Simulation summary

We ran r2SCAN+rVV10 on the removal of one surface atom as SrF2(g) on reconstructed SrO-terminated tetragonal SrTiO3(001) after hydroxylation, with bridging OH on two Sr and lattice OH, carrying 5.0 adsorbed HF per nm² (1.21 nm^2 surface supercell) (remark: not checked against measurements; a rebuilt layer, which a real surface needn't reach; an upper bound) and found that its energy of removal at the most favourable site found, using surface ligands where any are needed is 4.83 eV.

When the removal of one surface atom as H2O(g) on initially bare rutile SnO2(110), after adsorbing 1.6 HF per nm² (1.29 nm² cell) is calculated with r2SCAN+rVV10 (remark: not checked against measurements; an upper bound; sensitive to the slab's thickness), the energy of removal at the most favourable site found, using surface ligands where any are needed is 4.27 eV.

When the removal of one surface atom as Al(g) on aluminum (100) surface, bare before adsorption, with 0.8 × 10¹⁴ N atoms/cm² adsorbed (1.27 nm^2 surface supercell) is calculated with r2SCAN+rVV10 (remark: not checked against measurements; a rebuilt layer, which a real surface needn't reach; an upper bound), the energy of removal at the most favourable site found, using surface ligands where any are needed is 4.70 eV.

When the removal of one surface atom as Zr(g) on ZrN (100) surface, bare before adsorption, with 19.1 × 10¹⁴ Cl atoms/cm² adsorbed (0.84 nm^2 surface supercell) is calculated with r2SCAN+rVV10 (remark: not checked against measurements; a rebuilt layer, which a real surface needn't reach; an upper bound; its electronic state is in doubt; the slab may be too thin), the energy of removal at the most favourable site found, using surface ligands where any are needed is 11.88 eV.